Calculated properties

Mo2CoSn in Pnma, orthorhombic | r2SCAN | energy of formation 0.1 eV/atom
Ni4Si3 in Pnma | r2SCAN | energy of formation -0.4 eV/atom
BiNi2TiO6 in P2_12_12_1, orthorhombic | r2SCAN+U+rVV10 (remark: the magnetic order is undecided) | largest atomic moment 1.67 μB | magnetisation 0.21 T | lead of parallel spins over the best other order 0.0 meV per magnetic atom
AlMoO3 in P2_1/m, monoclinic | r2SCAN+U | volume 12 Å³/atom
Rh6BeAl5 in P4/mmm | the RPA on formation and cohesion (on r2SCAN's orbitals) | formation energy by the RPA -1.05 eV per atom | cohesive energy by the RPA 5.48 eV per atom
Cu2In2O5 in P2_12_12, orthorhombic, start: HSE06 | DFT (HSE06) | band gap of the HSE06 run from which G0W0 starts 2.45 eV
Ga2O2(SeO3) in P2_1/c, monoclinic | r2SCAN+rVV10 | density 5.45 g/cm³ | energy above competing phases -15 meV/atom | cohesive energy 4.52 eV/atom
Mg7Mn5V4O16 in R3m, rhombohedral | r2SCAN+U | largest atomic moment 4.22 μB | magnetisation 0.00 T | lead of parallel spins over the best other order -154 meV per magnetic atom